α-gallium oxide by HSE06@PBE → theoretical largest gap near EF 4.740 eV, theoretical gap between the highest occupied and lowest unoccupied levels 4.740 eV; vs observed: band gap = 5.1 eV (α, corundum)